Simulation summary

HSE06 run on chalcopyrite-type CuPN2, As on the N site (As(N)), 1 in 20 finished: a-axis length = 4.567 Å, unit-cell parameter c = 7.710 Å, mean dopant–neighbour distance over the 2 closest atoms = 2.154 Å, change in cell volume per atom = 4.606 %